r2SCAN run on Ba2Au6GaSi2 (R-3m) finished: electric field gradient Vzz at Au = -37.5 ×10²¹ V/m², EFG asymmetry parameter η at the Au site = 0.21
r2SCAN run on orthorhombic MgAuIn2 (Cmcm, no. 63) finished: electric field gradient Vzz at Au = 4.50 ×10²¹ V/m², EFG asymmetry parameter η at the Au site = 0.55
r2SCAN run on tetragonal Sc3Os2Al (P4/mmm, no. 123) finished: electric field gradient Vzz at Os = 2.32 ×10²¹ V/m², EFG asymmetry parameter η at the Os site = 0.00, absolute value of eQV_zz/h at the osmium nucleus = 48.3 MHz, frequency of the uppermost Os NQR line = 24.1 MHz
r2SCAN run on trigonal SrCrIrO6 (P312, no. 149) finished: electric field gradient Vzz at Ir = 12.0 ×10²¹ V/m², EFG asymmetry parameter η at the Ir site = 0.66, absolute value of eQV_zz/h at the iridium nucleus = 237 MHz, frequency of the uppermost Ir NQR line = 127 MHz